DFT results

## RuO3 [P6322], (11-20) surface, 11.8 Å film
TM results
workfunction: 6.5 eV

## (100)-oriented CeNi2P2 surface [I4/mmm], 5.8 Å film
hybrid DFT (HSE06) results
remark: doubtful
workfunction: 3.6 eV